LuAg₃Sb₂S₆ (#148), (112̄3) facet / r²SCAN+rVV10 / γ$_{surf}$ 0.44 J m⁻²
SbTe$_3$ (130) (No. 63) / r²SCAN+D4 (remark: perhaps lowered by a distortion) / γ$_{surf}$ 0.12 J m⁻²